Simulation summary

ωB97X-D3(BJ) run on gas-phase reaction CoCp(CO)2 + SiF(OSiH3)3 → CoF(CO)2 + Si(OSiH3)3(cyclo[CHCHCHCHCH]), second reactant: a molecular model of a fluoride; surface modeled: silica (remark: another of the model's groups binds in the highest saddle, which may lie too low) finished: TS entropy for step 2 of 2 at 298 K and 1 bar relative to the separated reactants, triplet path = -194.1 J/(mol K), ZPE(TS) − ZPE(reactants), triplet path, step 2 of 2, reactants at infinite separation = -5.1 kJ mol⁻¹
ωB97X-D3(BJ) run on vapor-phase ligand metathesis of MoH(O)2Br with AlH3 giving MoH2(O)2 and AlH2Br finished: S(TS) − ΣS(isolated starting reactants) at 298 K and 1 bar for step 2 of 2 on the singlet path = -151.4 J/(mol K), zero-point energy contribution to the transition-state enthalpy relative to the separated reactants (singlet pathway, step 2 of 2) = 12.8 kJ mol⁻¹
ωB97X-D3(BJ) run on the gas-phase protolysis GeCl(NH2)3 + NH3 → Ge(NH2)4 + HCl finished: S(TS) − ΣS(isolated starting reactants) at 298 K and 1 bar for step 1 of 2 on the singlet path = -169.6 J/(mol K), zero-point energy contribution to the transition-state enthalpy relative to the separated reactants (singlet pathway, step 1 of 2) = 14.6 kJ mol⁻¹
ωB97X-D3(BJ) run on gas-phase oxidative addition IrCp + CH4 → IrH(CH3)Cp finished: TS entropy for step 2 of 2 at 298 K and 1 bar relative to the separated reactants, triplet path = -134.1 J/(mol K), ZPE(TS) − ZPE(reactants), triplet path, step 2 of 2, reactants at infinite separation = -3.4 kJ mol⁻¹
ωB97X-D3(BJ) (ωB97X-V for some structures) run on the gas-phase ligand exchange WBr5 + Al(CH3)3 → W(CH3)Br4 + Al(CH3)2Br finished: transition-state entropy at 298 K and 1 bar (relative to the separated reactants, doublet path) = -185.6 J/(mol K), zero-point contribution to the transition-state enthalpy (relative to the separated reactants, doublet path) = 2.8 kJ/mol
ωB97X-D3(BJ) run on silylation Pt(CH3)2(cod) + SiHCl3 = Pt(SiCl3)(CH3)(cod) + CH4, gas phase, cod: 1,5-cyclooctadiene finished: S(TS) − ΣS(isolated starting reactants) at 298 K and 1 bar for step 2 of 2 on the singlet path = -189.2 J/(mol K), zero-point energy contribution to the transition-state enthalpy relative to the separated reactants (singlet pathway, step 2 of 2) = 5.4 kJ mol⁻¹
ωB97X-D3(BJ) run on the gas-phase ligand exchange TaI5 + BCl3 → TaClI4 + BCl2I finished: S(TS) − ΣS(isolated starting reactants) at 298 K and 1 bar for step 1 of 2 on the singlet path = -173.1 J/(mol K), zero-point energy contribution to the transition-state enthalpy relative to the separated reactants (singlet pathway, step 1 of 2) = 0.5 kJ mol⁻¹